According to r²SCAN, an O atom (bonded to 1 In, 1 Ga and 2 Zn; 2.76 Å from the defect) at an O vacancy (charge +2; the missing O was bonded to 1 In, 2 Ga and 1 Zn; nearest metals In at 2.3 Å, Zn at 2.3 Å, Ga at 2.4 Å, Ga at 2.7 Å and Ga at 2.9 Å) in amorphous InGaZnO4 (remark: such values missed their lab check; a learned potential made the glass; includes a lasting rearrangement of the glass) has an oxygen-17 quadrupolar coupling C_Q of 1.45 MHz and an EFG asymmetry parameter η of 0.85.